Crystal	System	Theory	Remark	Et − EV (+1/-1, o-HfO2) [eV]
O vacancy with added H near the interface of orthorhombic HfO2(100) on amorphous SiO2	0.7 Å from interface 1, on the orthorhombic HfO2 side	DFT-r2SCAN	one site in one model; the same calculation in HSE06 missed its lab check	4.73